According to HSE06-D3//r2SCAN+rVV10, tBuNH2 adsorbed on bare monoclinic ZrO2(-111) (undissociated, 0.75 molecules/nm²) has an adsorption energy (negative if bound) of -1.74 eV.

At the RPBE-D3//r2SCAN+rVV10 level, Mo(CO)6 on fluorinated cubic bixbyite In2O3(111) with F_br at 3.4 nm⁻² (undissociated, 0.56 molecules/nm²) (remark: not checked against measurements) shows an adsorption energy (negative if bound) of -0.52 eV.